C48H20Cl4 (No. 2), at p = 2 GPa by HSE06+D3(BJ) (remark: doubtful: the cell isn't fully relaxed) => calculated band gap 2.51 eV
Sn2GeO3 (No. 15) by HSE06 => calculated band gap 0.00 eV
InAu2PdCo (No. 156), +1% axial strain in the [0001] direction by HISS => calculated band gap 0.00 eV
SnAlPd2 (No. 14), -1.6% axial strain in the [001] direction by HSE06 => calculated band gap 0.00 eV
ZrHf4BN4 (No. 87) by revTPSS => calculated band gap 0.00 eV
Cu6Ni (No. 12), -1.5% axial strain in the [010] direction by HSE12 => calculated band gap 0.00 eV
PbPd8Mg6As (No. 10) by r2SCAN => calculated band gap 0.00 eV
BiAuCs2 (No. 63), -1.5% equibiaxial strain in (001) by r2SCAN => calculated band gap 1.15 eV
Ge2S3Se, 2D sheet, with the lattice vectors of Sn2S3Se by HSEsol => calculated band gap 1.21 eV
AlB4NP4 (No. 160), at p = 20 GPa by PBEsol => calculated band gap 0.00 eV
Au4RbFr3 (No. 47) by PBEsol => calculated band gap 0.47 eV
Cd3LiKO4 (No. 8) by HSE06 => calculated band gap 2.05 eV
Cu4SmLaMg2 (No. 187), -1% axial strain in the [0001] direction by HSE06 => calculated band gap 0.00 eV
In2BSbAs2 (No. 44), -1% axial strain in the [100] direction by HSE06 => calculated band gap 0.00 eV
FeLiBr2I2 (No. 5), -1.5% equibiaxial strain in (001) by HSE06 => calculated band gap 2.63 eV
Hg2Pb2SSe3 (No. 156) by ωB97X => calculated band gap 4.91 eV